Zr9Bi2N6 (P-62m); r²SCAN (remark: the magnetic order is undecided); net magnetic moment: 0.08 μB per atom
AuCu3-type YIn3 (Pm-3m); r²SCAN; net magnetic moment: 0.00 μB per atom